Computed values

cubic NiAu in Pm-3m, No. 221; r2SCAN+rVV10; heat of formation: 0.14 eV per atom